First-principles data

formula	system	method	remark	result
gas-phase reaction Ni(CH2CHCH2)Cp → Ni(CH2CHCH2) + Cp	-	RPBE//PBE0-D3(BJ)	not checked against measurements	reaction enthalpy at 298 K 340.4 kJ/mol
a-InGaZnO4 obtained at a quenching rate of 270 K ps⁻¹	Ga atom (neighbours O at 1.84, 1.86, 1.87 and 1.97 Å; nearest metal Zn at 2.90 Å; 1.86 Å from the defect) at an O vacancy (charge +1; the missing O was bonded to 2 In, 1 Ga and 1 Zn; nearest metals Ga at 1.9 Å, Zn at 2.0 Å, In at 2.2 Å, In at 2.3 Å and In at 3.7 Å)	HSE06 on r2SCAN geometries	not checked against measurements; a learned potential made the glass; it may ionize in a larger cell; this method's Ga and In couplings were 30 to 70% too small in two measured radicals; the isotropic part lacks core polarization; this form is never the stable one in HSE06	isotropic ⁶⁹Ga hyperfine interaction A_iso 227 MHz; ⁶⁹Ga hyperfine tensor eigenvalue closest to zero 217 MHz; intermediate-magnitude principal component of the gallium-69 hyperfine interaction 218 MHz; gallium-69 principal hyperfine parameter A of largest magnitude 245 MHz
amorphous In-Ga-Zn-O (In:Ga:Zn = 2:1:1)	In atom (bonded to 5 O at 2.05 to 2.26 Å) (the higher in coupling of 2 such), defect-free, quenched sample 3	HSE06 on r2SCAN geometries	such values missed their lab check, which had only other elements; a learned potential made the glass	¹¹⁵In NQCC (C_Q) 198 MHz
bare monoclinic HfO2(001)	O atom (in OH; bonded to H, and to 2 Hf of the surface) of reacted H2O (split into OH (on Hf) and H (on O)), coverage 0.95 per nm²	HSE06 ΔSCF on r2SCAN+rVV10 geometries	its lab check passed, but had no case like this; the surface is metastable, as it has a lower form; other products may be lower	O 1s binding energy (referenced to the vacuum level of the adsorbate-free surface, calibrated to one measured line) 537.33 eV; binding energy offset of the oxygen 1s photoemission peak from the substrate's own peak 1.29 eV